ScInN2 [R-3m] by rev-vdW-DF2 => me* 0.39 m₀
Zr2Mo2Si3Ge [#6], using the Zr2Ta2Si3Ge cell parameters by DFT (PBE) => average nearest-neighbour interatomic distance 2.591 Å, avg. NN distance at the Mo site (11 neighbors) 2.847 Å
VRuSi [#216] by MACE-MPA-0 (machine-learned potential) => lowest Γ-point phonon frequency excluding acoustic modes (imaginary reported as negative) 235.2 1/cm
Sb2RuCoO6 [P4mm] by r2SCAN+rVV10 => electronic DOS in a window of about ±0.2 eV centered on the Fermi energy 0.459 states/eV per atom, spin polarization P close to the Fermi level -60.76 %, largest single-site spin moment (m_max) 2.744 Bohr magnetons
In3Ag5O4 [#12], under 5 GPa by DFT (PBE) => volume per atom 16.6 Å³ per atom
CsMn2P2 [#139] by DFT-LDA => calculated Eg 0.00 eV
antifluorite Mg2Pb, +3% strain applied along the [001] axis by r2SCAN meta-GGA => energy relative to the unstrained structure 5.028 meV atom⁻¹, uniaxial stress (tension positive) 1.985 GPa
SnOS [#129] by WC (remark: without LO-TO splitting) => highest-frequency Γ mode without LO–TO splitting 586 1/cm